First-principles data

formula; system; functional; remark; energy of the transition state with respect to the neutral dangling bond plus free HF [eV]
an In dangling bond (backed by two As and one O) near the interface of HfO2 on In-terminated InAs(001); 0.3 Å into the InAs from interface 1, the upper cation-terminated (001) face of InAs against HfO2, total charge 0, reaction: among the atoms of In• + HF, a step that breaks As-In and F-H and forms As-H; r2SCAN+rVV10; "one path at one site in one model; a more direct path may be much lower; not checked against measurements"; 0.04